one helium atom introduced into the amorphous MoN structure, in one cell, at the most stable site, with nearby atoms Mo 2.22, N 2.38, N 2.44, N 2.46, N 2.48, Mo 2.56 Å away, without zero-point energy | RPBE on rescaled r2SCAN geometries (remark: not checked against measurements; a learned potential made the glass) | solution energy at the most stable site per atom, relative to He gas: 0.88 eV
pristine α-Al2O3(0001), Si atom (bonded to 2 F, and to O of the surface) of intact adsorbed SiF2, areal coverage of 0.73 per square nanometer | HSE06 ΔSCF on r2SCAN+rVV10 geometries (remark: its lab check passed, but had no case like this; partly dissociated, with a bond stretched by over 18%; at best metastable, as a reacted form is lower) | Si 2p3/2 BE (vs. E_vac of the adsorbate-free surface, one-point calibration to experiment): 107.58 eV
gaseous Y(iPr-fmd)3, name: tris(N,N'-diisopropylformamidinato)yttrium | ωB97M-V//ωB97X-D3(BJ) | change in cation energy upon geometry optimization from the neutral structure: -0.41 eV
amorphous multicomponent oxide with In, Ga and Zn cations in a mole ratio of 5:1:3, O atom (bonded to 3 In; 2.79 Å from the defect) at two interstitial H from a split H2 (charge 0; as one H on metal and a hydroxyl; the metals nearest to either H are Zn at 1.7 Å, Zn at 2.0 Å, In at 2.5 Å, In at 2.6 Å and In at 2.6 Å) | HSE06 on r2SCAN geometries (remark: such values missed their lab check; a learned potential made the glass) | nuclear quadrupole coupling constant C_Q of ¹⁷O: 5.42 MHz